DFT results

Within r²SCAN, substitutional Mn on the B site in zinc-blende BN is found to have a r_min(Mn–N), charge state q = -1 of 1.85 Å and a Mn displacement from the ideal lattice site, charge state -1 of 0.00 Å.